First-principles data

Compound & Symmetry & System & Method & Result & experiment \\
\hline
C14H14N4Se6 & P-1 & - & HSE06+D3(BJ) & density of states within about 0.4 eV of the Fermi level 0.108 states/eV per atom & - \\
MoCo2Ni & P4/mmm & - & PET-OMat-S (machine-learned potential) & lowest optical phonon at the zone centre (negative if imaginary) 129.1 cm⁻¹ & - \\
ordered GaAs0.4Sb0.6 & R3m & +0.75% biaxial strain in the (0001) plane & DFT (r2SCAN) & volume 27 Å³ per atom & - \\
Al4Ni2PtIr & I4mm & +3% uniaxial strain along [110], other dimensions held & AM05 & calculated band gap 0.0 eV & - \\
Pd3Sb & Pm-3m & on the lattice of Ni3Sb & DFT (PBEsol) & elastic constant C44 177.9 GPa; Poisson's ratio (Hill average) 0.386; longitudinal speed of sound in a polycrystal 7.045 km/s; transverse speed of sound in a polycrystal 3.035 km/s; elastic Debye temperature 440.3 K & - \\
In4CuNi2 & R-3m & - & DFT (PBEsol) & formation energy 0.0 eV per atom & - \\
ZrPd6Ga & Amm2 & +0.5% biaxial strain in the (001) plane & DFT (r2SCAN) & volume 15 Å³ per atom & - \\
Co7Fe & Fm-3m & +1% biaxial strain in the (001) plane & DFT (PBEsol) & density 9.202 g/cm³; mean distance to the nearest neighbour 2.454 Å; shortest distance from Fe to its first shell of neighbours 2.454 Å; longest distance from Fe to its first shell of neighbours 2.481 Å; strain normal to the (001) plane -1.241 % & - \\
MnZnBaO4 & Fmm2 & - & DFT (r2SCAN) & net magnetic moment 0.0 μB per atom & - \\
InNi4U & F-43m & +1.5% uniaxial strain along [110] & SevenNet-0 (machine-learned potential) & energy relative to the unstrained cell 0.757 meV/atom; uniaxial stress, positive in tension 1.127 GPa & - \\
AsOF & P21 & - & PET-OMAD-S+D3(BJ) (machine-learned potential) & volume 15 Å³ per atom & - \\
NiCuScGe2 & I-4m2 & - & MACE-MPA-0 (machine-learned potential) & shear modulus (Hill average) 46.34 GPa; Young's modulus (Hill average) 123.0 GPa; elastic constant C11 154.9 GPa; elastic constant C12 87.51 GPa; elastic constant C13 97.93 GPa; elastic constant C33 210.5 GPa & - \\
argutite (GeO2) & - & +1% uniaxial strain along [100] & GW (G₀W₀@PBE) & calculated smallest direct gap 3.605 eV & unstrained GeO2 (rutile, P42/mnm): band gap 4.68 eV \\
BS & P63/mmc & - & r2SCAN+rVV10 & density 3.286 g/cm³; mean distance to the nearest neighbour 2.216 Å; lattice constant a 3.040 Å; lattice constant c 5.413 Å; shortest distance from B to another atom 2.216 Å & - \\
MoCoGaC & P-3m1 & - & hybrid DFT (HSE06) & formation energy 0.1 eV per atom & - \\
C3H5NTe2 & P-1 & - & PBEsol0 & calculated band gap 3.5 eV & - \\